Calculated properties

Formula  System  Method  Remark  Dissociation energy at 0 K [eV]
V(OH) + O channel of gas-phase VO(OH) dissociation  -  ωB97M-V//ωB97X-D3(BJ)  not checked against measurements; unsure, as CCSD(T) disagrees  6.32
gas-phase dissociation ZnEt(SMe) → Zn(SMe) + C2H5  -  B2GP-PLYP-D3(BJ)//ωB97X-D3(BJ)  not checked against measurements  2.77
CFI₂ + H channel of gas-phase CHFI₂ dissociation  -  B2GP-PLYP-D3(BJ)//ωB97X-D3(BJ)  not checked against measurements  3.92
SiCl(NCO) + Cl channel of gas-phase SiCl₂(NCO) dissociation  -  B2GP-PLYP-D3(BJ)//ωB97X-D3(BJ)  not checked against measurements  2.88
gas-phase dissociation ZnEt(OtBu) → Zn(OtBu) + C2H5  -  PBE0-D3(BJ)//ωB97X-D3(BJ)  not checked against measurements  2.84
the gas-phase dissociation SiHFClBr → SiHFCl + Br  -  ωB97M-V//ωB97X-D3(BJ)  not checked against measurements  4.09
Ag–O₂CH bond cleavage in gas-phase Ag(O₂CH)  -  B2GP-PLYP-D3(BJ)//ωB97X-D3(BJ)  not checked against measurements  3.20
GaI + I channel of gas-phase GaI₂ dissociation  -  CCSD(T)//ωB97X-D3(BJ)  not checked against measurements  0.96
gas-phase dissociation Ru(EtCp)Et → Ru(EtCp) + C2H5  -  B2GP-PLYP-D3(BJ)//ωB97X-D3(BJ)  not checked against measurements  3.25
SF₂ + F channel of gas-phase SF₃ dissociation  -  B2GP-PLYP-D3(BJ)//ωB97X-D3(BJ)  not checked against measurements  2.43
CHCCC + H channel of gas-phase C₄H₂ dissociation  parent molecule: butadiyne  B2GP-PLYP-D3(BJ)//ωB97X-D3(BJ)  not checked against measurements  5.69
TaCl₂ + H channel of gas-phase TaHCl₂ dissociation  -  CCSD(T)//ωB97X-D3(BJ)  not checked against measurements; a ground state's spin is unsure  3.05
CHF₂CHCF₃ + H channel of gas-phase CF₃CH₂CHF₂ dissociation  parent molecule: 1,1,1,3,3-pentafluoropropane  PBE0-D3(BJ)//ωB97X-D3(BJ)  not checked against measurements  4.27
gas-phase dissociation C5Me5H → C10H15 (SMILES [CH2]C1=C(C)C(C)C(C)=C1C) + H  parent molecule: pentamethylcyclopentadiene  ωB97M-V//ωB97X-D3(BJ)  not checked against measurements  3.62
gas-phase dissociation ZrCl3(OPh) → ZrCl2(OPh) + Cl  -  PBE0-D3(BJ)//ωB97X-D3(BJ)  not checked against measurements  4.94
gas-phase dissociation HfCl3(OMe) → HfCl2(OMe) + Cl  -  B2GP-PLYP-D3(BJ)//ωB97X-D3(BJ)  not checked against measurements  5.32
gas-phase dissociation MoCp(allyl)(CO) → Mo(allyl)(CO) + Cp  -  PBE0-D3(BJ)//ωB97X-D3(BJ)  not checked against measurements; a ground state's spin is unsure  4.42
gas-phase dissociation As(tBu) → As + tBu  -  CCSD(T)//ωB97X-D3(BJ)  not checked against measurements  2.01
bond scission in a free RhCl(CO)₂ molecule to form RhCl(CO) and CO  -  CCSD(T)//ωB97X-D3(BJ)  not checked against measurements; a ground state's spin is unsure  1.94
the gas-phase dissociation SnI3 → SnI2 + I  -  r²SCAN-D4//ωB97X-D3(BJ)  not checked against measurements  1.18
Zr + I dissociation channel of the isolated ZrI molecule  -  PBE0-D3(BJ)//ωB97X-D3(BJ)  not checked against measurements; includes a large, rough spin-orbit shift; a ground state's spin is unsure; an atom's spin-orbit lowering may be too small  3.63
bond scission in a free MnBr(CO)₄ molecule to form MnBr(CO)₃ and CO  -  r²SCAN-D4//ωB97X-D3(BJ)  not checked against measurements  1.21
LuO + Cl channel of gas-phase LuOCl dissociation  -  PBE0-D3(BJ)//ωB97X-D3(BJ)  not checked against measurements  4.36
gas-phase dissociation GeMe3Et → GeMe3 + C2H5  -  r²SCAN-D4//ωB97X-D3(BJ)  not checked against measurements  2.97
gas-phase dissociation CrMe2 → CrMe + CH3  -  r²SCAN-D4//ωB97X-D3(BJ)  not checked against measurements  1.93
the gas-phase dissociation Si(nPr)Cl → Si(nPr) + Cl  -  r²SCAN-D4//ωB97X-D3(BJ)  not checked against measurements  4.49
the gas-phase dissociation SiMe(OEt)3 → SiMe(OEt)2 + OEt  -  ωB97M-V//ωB97X-D3(BJ)  not checked against measurements; a structure keeps a stray imaginary mode  5.27
gas-phase dissociation RhCp(CO)(NMe3) → RhCp(NMe3) + CO  -  PBE0-D3(BJ)//ωB97X-D3(BJ)  not checked against measurements  2.30
gas-phase dissociation BH2(SiMe3) → BH2 + SiMe3  -  B2GP-PLYP-D3(BJ)//ωB97X-D3(BJ)  not checked against measurements  3.62
gas-phase dissociation BH2(tBu) → BH2 + tBu  -  ωB97M-V//ωB97X-D3(BJ)  not checked against measurements  4.12
gas-phase dissociation AlH(tBu) → Al(tBu) + H  -  ωB97M-V//ωB97X-D3(BJ)  not checked against measurements  1.88
BI₂ + H channel of gas-phase BHI₂ dissociation  -  CCSD(T)//ωB97X-D3(BJ)  not checked against measurements  4.28